Simulation summary

With r²SCAN, we obtain for Mo9Se11 in P63/m a bulk modulus of 36 GPa.
With r2SCANh, we obtain for AlSn2NbO6 in R3 a calculated band gap of 2.63 eV.
With r²SCAN, we obtain for Sc4GeS2 in Cmcm a modulus of rigidity (G) of 52 GPa and a modulus of elasticity of 133 GPa.
With r2SCAN+rVV10, we obtain for pyrite-type CdSe2 a calculated smallest valence-to-conduction band separation at the same k-point of 1.23 eV.